First-principles data

* ZnBaBr4 (space group P-42_1c, no. 114): PBEsol, at 300 K with vibrations volume at 300 K with vibrations by PBEsol 33.71 Å³ per atom
* Li2RuCdSn (space group R3m): r²SCAN+rVV10 formation energy -0.15 eV per atom
* Ga2MgLu2 (space group P4/mbm, no. 127): r²SCAN formation energy -0.58 eV per atom
* CuBa2NaO3 (space group P4/mmm, no. 123): PBE formation energy -1.85 eV per atom
* MnNiNaO4 (space group P-1, no. 2): r²SCAN+rVV10 (remark: the magnetic order is undecided) largest atomic moment 2.47 μB, magnetisation 0.30 T, lead of parallel spins over the best other order -50 meV per magnetic atom
* ZrPa3S4 (space group Pm-3m, no. 221): r²SCAN net magnetic moment 0.00 μB per atom
* AlLiCs2Sb2 (space group Ibam, no. 72): HSE06 computed band gap 1.61 eV
* GaCu2Li (space group P6_3/mmc, no. 194): r²SCAN density 6.16 g/cm³, energy above competing phases 88 meV/atom, cohesive energy 3.16 eV/atom, states at Fermi level 0.36 per eV per atom